Q: What does DFT (r2SCAN) give for the recoil ejection of WCl from the surface of clean W(110) surface after addition of 7.1 Cl/nm² (outward kick normal to the surface on all of WCl including shared ligands, 10 W-W, 1 W-Cl, 2 Cl-W bonds to the surface, W 1.93 Å below the highest atom, A = 0.85 nm², T = 0 K)?
A: The mean length of its W–W bonds with the surface prior to the kick is 2.91 Å, the pre-recoil W–Cl bond distance between the kicked species and the surface is 2.67 Å, the mean Cl-W bond length between it and the substrate before the kick is 2.52 Å, the pre-kick W-Cl bond length in the group is 2.68 Å, the total QTAIM charge of the group prior to recoil is -0.35 e and the QTAIM charge of the kicked W atom prior to the kick is 0.23 e.